formula & symmetry & case & functional & remark & result \\
\hline
SnHgSe2 & R3m & sheet, 3 layers & r2SCAN+D3(BJ) & doubtful & work function Φ 4.26 eV \\
InGa$_{2}$PAs$_{2}$ & No. 156 & neutral $\mathrm{V_{In}}$ center (site 1 of 2), 36-atom cell & r2SCAN+D4 & - & calculated electronic gap between occupied and empty levels 0.000 eV \\
ordered Hf$_{0.8}$Ti$_{0.2}$C & No. 87 & (100) surface plane, 10.8 Å film & DFT (r2SCAN) & - & DOS near E$_{F}$ (about ±0.2 eV) 0.177 states/eV per atom \\
Y2CoAl & P4/mmm & (110) surface, 9.6 Å film & hybrid DFT (HSE06) & - & DOS near E$_{F}$ (about ±0.2 eV) 0.455 states/eV per atom; electron spin polarization in an energy window around E$_{F}$ -19.65 %; largest atomic spin magnetic moment 1.853 μB \\